{"formula": "In2AlP3", "sg": "No. 156", "xc": "DFT-PBE", "lattice parameter a [Å]": 4.101, "c-axis length [Å]": 10.06, "theoretical density [g cm⁻³]": 3.960, "mean nearest-neighbor separation [Å]": 2.473}
{"formula": "SnGeTe2", "sg": "R-3m", "case": "-0.8% biaxial strain in the (0001) plane", "xc": "DFT-r2SCAN", "lattice parameter a [Å]": 4.323, "c-axis length [Å]": 21.58, "theoretical density [g cm⁻³]": 6.370, "mean nearest-neighbor separation [Å]": 3.041, "d_min(Ge–first shell) [Å]": 3.004, "largest Ge–ligand distance in the first coordination shell [Å]": 3.004}
{"formula": "cubic ReO3", "sg": "No. 221", "expt.": "a = 3.734 Å (simple cubic), density = 7.424 g/cm³ (cubic, 293 K, X-ray density)", "xc": "DFT-PBEsol", "lattice parameter a [Å]": 3.768, "theoretical density [g cm⁻³]": 7.272, "mean nearest-neighbor separation [Å]": 1.884, "d_min(O–first shell) [Å]": 1.884, "largest O–ligand distance in the first coordination shell [Å]": 1.884}
{"formula": "GaAl5As6", "sg": "No. 25", "xc": "DFT-PBEsol", "lattice parameter a [Å]": 4.017, "lattice parameter b [Å]": 12.06, "c-axis length [Å]": 5.671, "theoretical density [g cm⁻³]": 3.955, "mean nearest-neighbor separation [Å]": 2.458, "d_min(As–first shell) [Å]": 2.456}